Simulation summary

[PBEsol] Ta2Nb4AsP5 (Cm), +1% uniaxial strain along [010]: energy relative to the unstrained cell = 1.178 meV/atom, uniaxial stress, positive in tension = 2.473 GPa
[MACE-MPA-0 (machine-learned potential)] rhombohedral Y2ScInN4 (No. 166): formation energy = -1.26 eV/atom
[PBE] monoclinic NaSb (No. 14), -3% uniaxial strain along [100]: computed smallest direct gap = 0.588 eV; vs observed: unstrained NaSb (P21/c): band gap = 0.82 eV
[PBEsol] monoclinic Ni2Cu3Al3 (No. 12), +1.5% biaxial strain in the (010) plane: volume = 12.5 Å³/atom
[PBE] hexagonal Li6CSe (No. 187): volume = 13.8 Å³/atom
[PBEsol] anatase TiO2: static dielectric constant = 48.5; vs observed: static permittivity = 31 (anatase, 298 K, at 1 MHz)
[r²SCAN] monoclinic Li2SeO3 (No. 9) (remark: doubtful: it includes the strain energy of another functional's geometry): formation energy = -1.65 eV/atom; vs observed: Li2SeO3 (phase not stated): formation enthalpy = -1031.8 kJ/mol, or -1.7823 eV/atom (298 K, solution calorimetry)
[PBE] rhombohedral Fe3In2 (No. 166): net magnetic moment = 1.26 μB/atom
[PET-OMat-S (machine-learned potential)] monoclinic ZrMoSe5 (No. 6), at 2.5 GPa (remark: doubtful: the cells may differ in a second way, such as a distortion that only some of them made, so their differences needn't come from the stated change): volume = 25.5 Å³/atom
[WC] Hg2Be3S4Se (R3m): volume = 18.8 Å³/atom
[PBEsol] trigonal Zn2SSe (No. 156): mean electron effective mass = 0.13 m_e
[PBEsol] monoclinic Zr2TiCrN4 (No. 10): density of states within about 0.4 eV of the Fermi level = 0.433 states/eV per atom, largest spin moment on one atom = 2.006 μB